Simulation summary

When the (010) surface of Mg16Cd7SnTe8Se16 (Pm) is calculated with r2SCAN, the surface energy is 0.28 J/m². We ran r2SCAN on the (01-15) surface of Tb2FeCo3 (R-3m) and found that its surface energy is 1.59 J/m². When C15 TmIr<sub>2</sub>(311) is calculated with r2SCAN, the surface energy is 2.18 J/m². When Bi<sub>17</sub>In<sub>6</sub>GaO<sub>36</sub>(100) (P1) is calculated with r2SCAN (remark: perhaps lowered by a distortion), the surface energy is 0.44 J/m².